compound  symmetry  system  functional  remark  result
HfRuCoAl  F-43m  -  HISS  -  theoretical minimum direct band gap 0.841 eV
MgAg2GeSe4  I-4  (100) surface, 14.8 Å film  LDA  -  theoretical minimum direct band gap 0.904 eV
monoclinic InAl3As3Sb  Cm  (010) slab, 10.4 Å film  mBEEF  -  theoretical minimum direct band gap 1.466 eV
InSbS3  C2/m  sheet, 1 layer  HSE06+D3  -  theoretical minimum direct band gap 2.268 eV; hole eff. mass (directional harmonic avg.) 0.757 m_e
orthorhombic MgNb2S4  Pnnm  -  HSE06  -  theoretical minimum direct band gap 1.468 eV
orthorhombic RbLiCl2  Cmcm  (100) slab, 4.1 Å film  HSE06  -  theoretical minimum direct band gap 5.898 eV
orthorhombic YbBr2  Pbca  -  HLE17  doubtful: the pseudopotential, basis or grid may have caused an error; 4f levels left out  theoretical minimum direct band gap 5.390 eV
orthorhombic ZnSiO3  Pnc2  (010) slab, 14.4 Å film  vdW-DF3-opt2  -  theoretical minimum direct band gap 2.803 eV
trigonal GaSiO3  P-31m  -  WC  -  theoretical minimum direct band gap 3.732 eV
tetragonal Cs2Rb2OAt2  I4/mmm  -  HSE06  -  theoretical minimum direct band gap 2.022 eV; hole eff. mass (directional harmonic avg.) 1.621 m_e
CsScCdCl6  P312  (11-20) surface, 10.0 Å film  HSE06  -  theoretical minimum direct band gap 4.813 eV
trigonal HfP2O6F2  P-3m1  freestanding sheet, 1 layer  HISS+SOC  -  theoretical minimum direct band gap 7.897 eV
tetragonal Rb2TeCl6  I4/m  (101) slab, 11.8 Å film  HSE06  -  theoretical minimum direct band gap 3.699 eV
monoclinic In2PAs  Cm  (010) slab, 6.3 Å film  HSE06  -  theoretical minimum direct band gap 1.452 eV
monoclinic RbHgF2Br  P2_1/m  (110) slab, 11.7 Å film  HSE06  -  theoretical minimum direct band gap 3.891 eV
HgZn4S3Se2  Imm2  (100) surface, 3.9 Å film  HISS  -  theoretical minimum direct band gap 3.346 eV